Computed values

Task: estimate the DFT (r2SCAN) result for a Ga atom (bonded to 4 O; 2.87 Å from the defect) at interstitial H (charge -1; as H on metal; nearest metals Ga at 1.6 Å, Zn at 1.8 Å, Zn at 2.8 Å, Ga at 2.9 Å and Ga at 2.9 Å) in amorphous Ga-Zn oxide (Ga:Zn = 1:2) (remark: such values missed their lab check; a learned potential made the glass; usually not the lowest form at this charge).
Answer: NQCC C_Q for Ga-71 19.6 MHz and asymmetry parameter η of the electric field gradient tensor 0.56

Q: What does HSE06 on r2SCAN geometries give for a Ga atom (bonded to 5 O; 2.37 Å from the defect) at an O vacancy (charge +2; the missing O was bonded to 3 Ga; nearest metals Ga at 1.8 Å, Ga at 2.2 Å, Ga at 2.4 Å, Ga at 2.4 Å and Ga at 3.2 Å) in a-Ga2O3 (remark: such values missed their lab check; a learned potential made the glass; includes a lasting rearrangement of the glass)?
A: The NQCC C_Q for Ga-71 is 24.0 MHz.

Task: estimate the LAK on r2SCAN geometries result for a Ga atom (bonded to 5 O; 2.62 Å from the defect) at interstitial H (charge -1; as H on metal; nearest metals Ga at 1.6 Å, Zn at 2.0 Å, Ga at 2.6 Å, Zn at 3.1 Å and In at 3.2 Å) in amorphous InGaZnO4 of low density (5.53 g/cm³) (remark: such values missed their lab check; a learned potential made the glass; usually not the lowest form at this charge).
Answer: NQCC C_Q for Ga-71 19.8 MHz

Q: What does LAK on r2SCAN geometries give for a Ga atom (bonded to 4 O at 1.81 to 1.85 Å) in amorphous In-Ga-Zn oxide (In:Ga:Zn = 1:3:2) (defect-free, quenched sample 7) (remark: such values missed their lab check; a learned potential made the glass; the sign means little, as η is near 1)?
A: The NQCC C_Q for Ga-71 is -8.1 MHz.

Q: What does LAK on r2SCAN geometries give for a Ga atom (bonded to 5 O; 2.37 Å from the defect) at interstitial H (charge +1; as a hydroxyl; nearest metals Ga at 2.4 Å, Zn at 2.4 Å, Ga at 2.6 Å, Ga at 3.1 Å and Ga at 3.2 Å) in amorphous Ga-Zn oxide (Ga:Zn = 5:1) (remark: such values missed their lab check; a learned potential made the glass)?
A: The NQCC C_Q for Ga-71 is -10.2 MHz.

Task: estimate the HSE06 on r2SCAN geometries result for a Ga atom (bonded to 4 O; 3.94 Å from the defect) at an O vacancy holding two H (charge 0; as two H on metals; the missing O was bonded to 2 Ga and 1 Zn; nearest metals Ga at 1.8 Å, Zn at 1.9 Å, Ga at 2.2 Å, Zn at 3.2 Å and Ga at 3.2 Å) in amorphous Ga-Zn oxide (Ga:Zn = 1:1) (remark: such values missed their lab check; a learned potential made the glass).
Answer: NQCC C_Q for Ga-71 21.6 MHz

Task: estimate the HSE06 on r2SCAN geometries result for a Ga atom (bonded to 4 O; 3.62 Å from the defect) at an O vacancy holding two H (charge +2; as one H on metal and a hydroxyl; the missing O was bonded to 3 Ga; nearest metals Ga at 1.6 Å, Ga at 2.0 Å, Ga at 2.3 Å, Zn at 3.1 Å and Ga at 3.2 Å) in amorphous Ga-Zn oxide (Ga:Zn = 2:1) (remark: such values missed their lab check; a learned potential made the glass).
Answer: NQCC C_Q for Ga-71 -10.9 MHz

Task: estimate the DFT (r2SCAN) result for a Ga atom (neighbours O at 1.84, 1.85, 1.86 and 1.88 Å; nearest metal Ga at 2.87 Å; 2.15 Å from the defect) at an O vacancy (charge +2; the missing O was bonded to 4 Ga; nearest metals Ga at 2.1 Å, Ga at 2.1 Å, Ga at 2.1 Å, Ga at 2.2 Å and Ga at 3.3 Å) in amorphous InGaO_x (In/Ga = 1/2) (remark: such values missed their lab check; a learned potential made the glass; the sign means little, as η is near 1).
Answer: NQCC C_Q for Ga-71 -20.1 MHz and asymmetry parameter η of the electric field gradient tensor 0.93

Q: What does LAK on r2SCAN geometries give for a Ga atom (bonded to 5 O at 1.91 to 1.99 Å) in amorphous indium gallium zinc oxide with an atomic ratio of In:Ga:Zn = 2:1:2 (defect-free, melt-quenched sample 1) (remark: such values missed their lab check; a learned potential made the glass)?
A: The NQCC C_Q for Ga-71 is 10.2 MHz.

Q: What does LAK on r2SCAN geometries give for a Ga atom (bonded to 4 O; 2.55 Å from the defect) at interstitial H (charge +1; as a hydroxyl; nearest metals Ga at 2.4 Å, Ga at 2.5 Å, In at 2.7 Å, Ga at 2.8 Å and Ga at 3.0 Å) in amorphous In-Ga oxide (In:Ga = 1:5) (remark: such values missed their lab check; a learned potential made the glass)?
A: The NQCC C_Q for Ga-71 is 16.4 MHz.

Q: What does HSE06 on r2SCAN geometries give for a Ga atom (bonded to 4 O; 3.35 Å from the defect) at an O vacancy holding one H (charge +1; as H on metal; the missing O was bonded to 1 Ga and 2 Zn; nearest metals Ga at 1.9 Å, Zn at 2.0 Å, Zn at 2.3 Å, In at 3.0 Å and Ga at 3.4 Å) in amorphous indium gallium zinc oxide with an atomic ratio of In:Ga:Zn = 5:1:3 (remark: such values missed their lab check; a learned potential made the glass)?
A: The NQCC C_Q for Ga-71 is 19.2 MHz.

Q: What does DFT (r2SCAN) give for a Ga atom (bonded to 4 O at 1.78 to 1.91 Å) in amorphous indium gallium zinc oxide with an atomic ratio of In:Ga:Zn = 3:2:1 (defect-free, melt-quenched sample 2) (remark: such values missed their lab check; a learned potential made the glass)?
A: The NQCC C_Q for Ga-71 is -24.9 MHz and the asymmetry parameter η of the electric field gradient tensor is 0.68.